Computed values

HSE03 predicts that Ca2Sn2SbP (P4mm) has a N(E) within ~0.2 eV of E<sub>F</sub> of 0.224 states/eV per atom.
vdW-DF3-opt1 gives AgAuSe2 (C2/m) a N(E) within ~0.2 eV of E<sub>F</sub> of 0.211 states/eV per atom and an average Fermi velocity of 4.703 10⁵ m/s.
rSCAN gives B2NSb (R3m) a N(E) within ~0.2 eV of E<sub>F</sub> of 0.129 states/eV per atom.
PBEsol gives InSn (P-1) a N(E) within ~0.2 eV of E<sub>F</sub> of 0.492 states/eV per atom, an average Fermi velocity of 12.57 10⁵ m/s, a Drude plasma energy ħω_p averaged over directions of 9.956 eV and a direction-averaged resistivity scaling figure of merit (ρ<sub>0λ</sub>) of 7.145 10⁻¹⁶ Ω m².
LDA gives Y<sub>4</sub>As<sub>3</sub>Sb (Cmmm) (using the Sc<sub>4</sub>As<sub>3</sub>Sb cell parameters) a N(E) within ~0.2 eV of E<sub>F</sub> of 0.137 states/eV per atom.
PBEsol gives MoIr3 (P63/mmc) (remark: doubtful) a N(E) within ~0.2 eV of E<sub>F</sub> of 0.650 states/eV per atom.
HISS predicts that CdGa<sub>4</sub>Bi<sub>4</sub>O (R3m) has a N(E) within ~0.2 eV of E<sub>F</sub> of 0.035 states/eV per atom.
AM05 gives ScPt<sub>2</sub>Ga (I-4m2) a N(E) within ~0.2 eV of E<sub>F</sub> of 0.337 states/eV per atom and an average Fermi velocity of 6.262 10⁵ m/s.
LAK predicts that Ta<sub>3</sub>Pd (Pm-3n) has a N(E) within ~0.2 eV of E<sub>F</sub> of 0.985 states/eV per atom.
LDA predicts that Ni<sub>3</sub>Cu (I4/mmm) has a N(E) within ~0.2 eV of E<sub>F</sub> of 1.329 states/eV per atom, an average Fermi velocity of 2.015 10⁵ m/s, a spin polarisation near the Fermi level of -64.66 % and a highest spin magnetic moment among all atomic sites of 0.500 μB.
r2SCAN predicts that Ti<sub>2</sub>HfN<sub>3</sub> (Immm) (using the Ti<sub>2</sub>NbN<sub>3</sub> cell parameters) has a N(E) within ~0.2 eV of E<sub>F</sub> of 0.387 states/eV per atom, a Drude plasma energy ħω_p averaged over directions of 7.250 eV and a direction-averaged resistivity scaling figure of merit (ρ<sub>0λ</sub>) of 7.102 10⁻¹⁶ Ω m².
LDA+SOC predicts that hcp Ti has a N(E) within ~0.2 eV of E<sub>F</sub> of 1.220 states/eV per atom and an average Fermi velocity of 2.423 10⁵ m/s.
HSE06 predicts that BaMgAu2Ga2 (P-3m1) has a N(E) within ~0.2 eV of E<sub>F</sub> of 0.375 states/eV per atom.
r2SCAN predicts that Sr<sub>2</sub>CuO<sub>3</sub> (Immm) (under uniaxial strain of -2% in the [001] direction) has a N(E) within ~0.2 eV of E<sub>F</sub> of 0.110 states/eV per atom, a strain-induced change in total energy of 3.567 meV/atom and a σ<sub>uniaxial</sub> (tensile > 0) of -4.036 GPa.
r2SCAN predicts that Mg<sub>2</sub>LuAg (F-43m) (using the Mg<sub>2</sub>LaAg cell parameters) has a N(E) within ~0.2 eV of E<sub>F</sub> of 0.627 states/eV per atom, an average Fermi velocity of 5.678 10⁵ m/s, a Drude plasma energy ħω_p averaged over directions of 4.913 eV and a direction-averaged resistivity scaling figure of merit (ρ<sub>0λ</sub>) of 13.74 10⁻¹⁶ Ω m².
OFR2 gives HfIn<sub>2</sub>Tl (I-4m2) a N(E) within ~0.2 eV of E<sub>F</sub> of 0.351 states/eV per atom and an average Fermi velocity of 6.960 10⁵ m/s.